Computed values

* an O vacancy with 2 N in place of 2 O beside it near the interface of amorphous ZrO2 on amorphous Al2O3, 0.1 Å into the amorphous Al2O3 from interface 1: HSE06 (remark: one site in one model; the defect moves or rebonds away from this site) total spin moment in charge state 0 0.00 Bohr magnetons
* As-terminated In0.5Ga0.5As(001) capped with Al2O3, added F atom (bonded to 2 Al at 1.78 to 2.00 Å with an angle of 110°; 1.4 Å into the amorphous Al2O3 from the interface) at a regular As-As bond with added F (charge -1; 0.2 Å into the In0.5Ga0.5As from the interface) in a stack: r2SCAN ΔSCF on HSE06 geometries (remark: atoms' shifts narrowly missed their lab check; one small model of the interface; the alloy is an ordered stand-in; the passivant doesn't stay bonded at the defect) fluorine 1s core-electron binding energy (ref. In0.5Ga0.5As VBM, single-line experimental calibration) 685.78 eV
* reaction Ni(CH2CHCH2)Cp(g) + AlI3(g) → NiAl(s) + CpH(g) + 1/2 CH2CHCHCH2(g) + 1/2 C2H2(g) + 3/2 I2(g): optB88-vdW//rev-vdW-DF2 (remark: this method missed its lab check, putting depositions too far uphill) electronic energy of reaction 2.31 eV, ΔrG at 200 °C, pi = 1 bar for every gas 1.27 eV, ΔrG at 300 °C, pi = 1 bar for every gas 1.06 eV, ΔrG at 400 °C, pi = 1 bar for every gas 0.87 eV
* aqueous cleavage of the Ge-Si bond of GeH2-Si on an edge of a ten-atom cage cut from silicon and capped with H, as on a (100) face, with Si elsewhere (a cluster model of SiGe) by HF2⁻, 3 further explicit waters, etchant at 1 mol/L, direct path with no adduct: PBE0-D3(BJ)/SMD//B3LYP-D4 (remark: this method missed its lab check; the change with temperature is unreliable; ωB97M-V's barriers for Ge and SiGe are far above those from measured etch rates) log10 of the Eyring rate constant per bond (s⁻¹) at 80 °C and 1 M etchant -13.0
* amorphous InGaZnO4 with 6.9 OH groups/nm², surface Ga atom (bonded to 3 O, and to N of the adsorbate; 1.1 Å below the adsorbate-free surface's top heavy atom) beside reacted SiH2(NEt2)2 (turned into C8H23N2Si (with H from the slab, on Ga and O)), coverage 0.43 per nm²: PBEsol ΔSCF on r2SCAN+rVV10 geometries (remark: its lab check passed, but had no case like this; one small patch, and a learned potential made the glass; the surface is metastable, as it has a lower form; other products may be lower) Ga 2p3/2 binding energy shift relative to the substrate peak 0.46 eV
* MgO, magnesium-site cobalt, net spin 0 μB at charge +1 and 1 μB at charge 0, in a metastable form at charge 0: HSE06 (remark: the spin is unsure; a lower electronic state was found) (+1/0) donor level above the valence band 2.49 eV, (+1/0) donor level below the conduction band 4.05 eV
* hydroxylated monoclinic HfO2(-111), with 2.3 terminal OH and 2.3 bridging OH per nm², band of the O-H stretch of OH bonded to Hf and Zr (one mode per cell) at the reacting site after the step O-H* + ZrCl4 → O-ZrCl3* + HCl, 1.3 nm² cell: rev-vdW-DF2 (remark: the product may have lower forms) mean bond distance of the stretching bonds 0.974 angstrom
* lone calcium atom on a free-standing one-layer 1T-TiS2 membrane with two S vacancies, one in each face and as near each other as possible: HSE06+rVV10 on r2SCAN+rVV10 geometries (remark: not checked against measurements; the empty opening is metastable; the highest hop lies on one face, not in the crossing; assumes that the spin changes freely) Eb for penetration through the sheet, from the landing site 1.49 eV
* zinc-blende CdTe [F-43m], vacancy of Cd next to interstitial H, charge +1, Cs symmetry, local vibrational mode: the 3rd highest of 3 found about its light atoms, a bend or wag of H across its bond to Te: r2SCAN harmonic frequency 379 1/cm, harmonic frequency calculated in the 64-atom host supercell with one k-point 387 1/cm, ω_harm (defect H → D) 272 1/cm
* RuSi [Pm-3m], in biaxial tension in (100), equal strains in the plane, free along its normal: RPBE mean in-plane Cauchy stress at a biaxial strain of 0.8% 4.18 GPa, mean in-plane Cauchy stress at a biaxial strain of 2% 9.97 GPa, mean in-plane Cauchy stress at a biaxial strain of 4% 18.3 GPa, mean in-plane Cauchy stress at a biaxial strain of 6% 25.1 GPa
* Nb, substitutional iron atom: PBEsol (remark: this method missed its lab check) triply degenerate eigenvalue of the elastic dipole tensor (> 0 for dilatation of the crystal) -9.2 eV
* gaseous Ni((CH3)3CNH)Cp: ωB97M-V//ωB97X-D3(BJ) ground-state spin multiplicity 3
* 3C-SiC (F-43m) with S on 3.12% of the Si sites (1.5×10²¹ cm⁻³), periodic array of neutral dopants, at the undoped r2SCAN lattice, site symmetry 3m, no spin-orbit coupling: HSE06 on r2SCAN geometries (remark: not checked against measurements) dopant-induced VB edge shift (host-core reference) -0.011 eV, spectral weight retained by the valence band edge 91 %, percentage contribution of sulfur to the valence band maximum (VBM) 2.6 %, ΔE_CBM (doped minus undoped, host cores aligned) 0.120 eV, spectral weight retained by the conduction band edge 79 %, projection of the CBM state onto S 6.0 %
* AlN, aluminum-site osmium, net spin 3 μB at charge -2 and 2 μB at charge -3: HISS (remark: such values missed their lab check) FWHM at 0 K of the luminescence from hole capture by a centre of charge -3 0.47 eV
* (0001) surface of β-Si3N4 with NH2 and NH coverages of 6.0 and 6.0 nm⁻², N atom (in Cl2H3N2Si; bonded to 2 H and N; accepting an H bond from N, donating an H bond to N) of the adsorbed product of the step N-SiCl3* + N2H4 → N-SiCl2(NHNH2)* + HCl (earlier: SiCl4 binds at N-H and loses Cl as HCl), coverage 0.67 per nm²: HSE06 ΔSCF on r2SCAN+rVV10 geometries (remark: not checked against measurements; the product may have lower forms) N 1s XPS chemical shift referenced to the N atom bonded to N and 2 H in the free N2H4 molecule -1.48 eV
* single Ni adatom at a densely packed step edge of Rh(100): r2SCAN+rVV10 (remark: this method missed its lab check on metal adatoms; the program warned about an electronic state; the slab's magnetism may be an artefact) E_ads(step foot) relative to the gas-phase atom (negative = exothermic) -4.810 eV
* reaction Sc(MeCp)3* → Sc(cyclo[C(CH2)CHCHCHCH])(MeCp)2* + H* on Al/Sc-terminated Al3Sc(111) precovered with 6.9 H per nm², 2.03 nm² cell: rev-vdW-DF2 (remark: this method missed its lab check on clean surfaces' barriers; the surface itself rearranges; the barrier may be too high, as the path starts above the reactants' lowest state; the search may have missed a lower arrangement of the layer) activation energy from the adsorbed reactant 1.32 eV
* HfO2 layer on the (001) surface of silicon, O atom (bonded to 3 Hf at 2.08 to 2.12 Å; 3.1 Å from the defect's centre; 2.4 Å into the amorphous HfO2 from the interface) at a Si dangling bond (backed by three Si) with added F (charge 0; 0.1 Å into the amorphous HfO2 from the interface) in a stack: PBEsol ΔSCF on HSE06 geometries (remark: atoms' shifts narrowly missed their lab check; one small model of the interface) O 1s binding energy shift with respect to the same atom without the defect -0.03 eV, O 1s binding-energy shift excluding final-state screening, vs. the same atom with no defect -0.10 eV, contribution of final-state screening to the oxygen 1s XPS shift compared with the same atom without the defect 0.07 eV
* ordered Hf0.5Zr0.5O2 [Pc], oxygen-site nitrogen complexed with oxygen-site fluorine, polar orthorhombic phase, Hf and Zr in alternate (001) planes, charge -1, spin 1/2, on the O site with 1 Hf and 2 Zr at a mean 2.11 Å and the O site with 2 Hf and 2 Zr at a mean 2.19 Å, about C1 symmetry, nucleus: Hf with 7 O at 2.06 to 2.23 Å, 3.38 Å from the atom with the most spin: PBEsol on HSE06 geometries (remark: hardly checked against measurements for such a metal; the isotropic part lacks core polarization) ¹⁷⁷Hf isotropic hyperfine parameter a_iso 23.3 MHz, ¹⁷⁷Hf anisotropic hyperfine parameter b (A∥ = a + 2b) -1.00 MHz
* bare RuO2(110), ordered monolayer of the amine C4H11N (R-NH2 → RNH2*, R = butyl), 3.4 molecules per nm², 2 per cell: rev-vdW-DF2 (remark: not checked against measurements; r2SCAN+rVV10's magnetism here may be an artefact; without spin, though the layer may be magnetic) energy of reaction per attached molecule starting from the unfunctionalised substrate and the gas (negative if downhill) -2.17 eV, grafting energy per unit area from the vapour onto the ungrafted surface (negative = favourable) -7.4 eV/nm²
* Al(N(CH3)2)Cp adsorbed on Al/Cu-terminated η2-CuAl(001) (axes b < c < a): r2SCAN+rVV10//rev-vdW-DF2 (remark: the same calculation in rev-vdW-DF2 missed its lab check) E_f (vs. Al(s), CH4(g), NH3(g), H2(g)) 6.51 eV
* Ir in place of one Si atom 4.6 Å below the Si-terminated NiSi2(111) surface: BEEF-vdW on rescaled rev-vdW-DF2 geometries (remark: the same calculation in rev-vdW-DF2 missed its lab check on pure metals) reaction energy ΔE for host + Ir(s) → Ir-substituted host + Si(s) -0.14 eV
* Si [Fd-3m], O_Si at a Lomer edge dislocation, Burgers vector 1/2⟨110⟩, line along ⟨110⟩, glide plane (001), core structure: 5/7 ring, one defect per 15.4 Å of line: dielectric-dependent r2SCAN hybrid on r2SCAN geometries (remark: the same calculation in r2SCAN missed its lab check; the crystal between the cell's cores is strongly sheared) defect–dislocation binding energy for q = 0, positive for attraction 1.67 eV
* BaTiO3 [P4mm], tetragonal perovskite structure: r2SCAN Bader charge of O (on the site beside 2 Ti, the higher of its 2 distinct values) -1.25 e, Bader charge of Ti on the site beside 6 O 2.28 e
* Ru2Al3 [I4/mmm], interstitial phosphorus, most stable site, P next to 2 Al and 4 Ru: r2SCAN q_Bader(P) -1.04 e, volume of the P atom's Bader basin 14.6 Å3
* single W adatom on the Mo_0.75Pt_0.25 top layer of Mo(110): PBEsol (remark: not checked against measurements; the added element's arrangement is assumed) lowest hopping diffusion barrier 1.260 eV, Ea (exchange mechanism, adatom with surface atom) 1.126 eV
* an O vacancy near the interface of amorphous La2O3 on amorphous SiO2, 0.3 Å into the amorphous SiO2 from interface 1, total charge 0, reaction: the O vacancy + H2 → 2 H on its cations: r2SCAN + transition-state theory with a kT/h prefactor (remark: one path at one site in one model; the H2 is bound to the site; not checked against measurements) common logarithm of the zero-point-corrected back-reaction rate in s⁻¹ at 125 °C 1.2, common logarithm of the zero-point-corrected back-reaction rate in s⁻¹ at 400 °C 6.2
* Se on Si's site near the interface of pseudomorphic Si0.75Ge0.25 on Si(001), 2.0 Å into the Si from interface 1, at a site bonded to 4 Si: TASK (remark: one site in one model; shallow levels aren't counted) thermodynamically stable charge state for EF at the Si0.75Ge0.25 valence band maximum 2 e, stable charge state for the Fermi level at the Si0.75Ge0.25 conduction band minimum 0.00 e
* substitutional fluorine impurity (F_O) in amorphous In-Ga-Zn-O of composition In:Ga:Zn = 1:1:2, at an O site originally bonded to Zn at 1.93 Å, Zn at 2.01 Å, In at 2.08 Å, Zn at 2.11 Å, Fermi level at the conduction band minimum, against ½F2 and ½O2: HSE06 (remark: a learned potential made the glass; not checked against measurements; one site in one model; includes a lasting rearrangement of the glass) ΔEf (charge +1) -0.98 eV
* F transfer to the surface (TiF4* → TiF3* + F*) on the Al-terminated Al3Ti(110) slab with a preadsorbed H layer of 17.1 atoms nm⁻², 1.4 nm² cell: harmonic transition-state theory on optB88-vdW//rev-vdW-DF2 (remark: the same calculation in rev-vdW-DF2 missed its lab check on clean surfaces' barriers; the layer rearranges into a higher form than its reference, and a lower one may exist; the search may have missed a lower arrangement of the layer; may be too fast, as any rise to the separated fragments isn't counted) decadic logarithm of the forward rate coefficient in s⁻¹ at 200 °C 6.4, decadic logarithm of the forward rate coefficient in s⁻¹ at 300 °C 7.2, decadic logarithm of the forward rate coefficient in s⁻¹ at 400 °C 7.8, log10 of the reactive sticking coefficient at 300 °C, neglecting site blocking by the layer -0.1
* amorphous Ga-Zn oxide (Ga:Zn = 5:1), Zn atom (bonded to 5 O; to 4 O without the defect; 3.28 Å from the defect) at interstitial H (charge -1; as H on metal; nearest metals Ga at 1.5 Å, Ga at 2.4 Å, Ga at 2.6 Å, Ga at 3.0 Å and Ga at 3.1 Å): r2SCAN (remark: not checked against measurements; a learned potential made the glass; usually not the lowest form at this charge; without the cell's charged background, about 0.2 eV higher per unit of positive charge; with the core hole its sign may differ) initial-state Zn 1s core-level binding energy shift relative to the Zn average in the defect-free film -0.09 eV, defect-induced initial-state shift in the Zn 1s binding energy of the same atom -0.13 eV
* the gas-phase ligand exchange SiHCl3 + Ga(CH3)3 → SiHCl2CH3 + Ga(CH3)2Cl: ωB97M-V//ωB97X-D3(BJ) Eckart transmission coefficient for the highest-energy transition state at 100 °C 1, Eckart transmission coefficient for the highest-energy transition state at 200 °C 1, Eckart transmission coefficient for the highest-energy transition state at 300 °C 1, Eckart transmission coefficient for the highest-energy transition state at 400 °C 1